Calculated properties

We ran GGA-PBEsol on Zr$_{3}$Pd$_{4}$P$_{2}$As$_{2}$ [#121] and found that its atomic volume is 19.2 Å³/atom. We ran DFT-LDA on Zn$_\text{In}$ (site 2 of 6) in In$_{6}$Se$_{5}$S [#156] (1/18 substitution) (remark: doubtful: it includes the strain energy of another functional's geometry) and found that its substitution energy E$_{sub}$ is 0.68 eV. We ran AM05 on Co$_\text{Ni}$ (site 2 of 3) in Fe$_{3}$Pt$_{2}$Ni$_{5}$ [#123] (with 20% cobalt) and found that its density of states within about 0.4 eV of the Fermi energy is 1.125 states/eV per atom, its near-E$_{F}$ spin polarization is -44.14 %, its total spin moment per cell is 12.64 μB and its maximum atom-resolved spin moment is 2.683 μB. We ran GGA-PBEsol on the (100) facet of Hf$_{4}$TiN$_{5}$ [#87] (14.1 Å thick) and found that its surface energy γ is 2.17 J m⁻². We ran r2SCAN meta-GGA on I substituting for Se (next to 1 Rh and 2 Sb) in a sheet of RhSbSe4 (1 in 24) and found that its E$_{vac}$ − E$_{F}$ is 4.98 eV. We ran r2SCAN+rVV10 on a 2D form of TaSnSSe$_{3}$ [#6] (4 ML) (remark: doubtful) and found that its E$_{vac}$ − E$_{F}$ is 5.30 eV. We ran r2SCAN meta-GGA on Zn substituting for Ag (site 3 of 4) in Pd3Ag7 [P-1] (1 in 21) and found that its density of states within about 0.4 eV of the Fermi energy is 0.271 states/eV per atom. We ran DFT-LDA on Na$_{2}$MnGeO$_{4}$ [#7] and found that its maximum atom-resolved spin moment is 4.709 μB.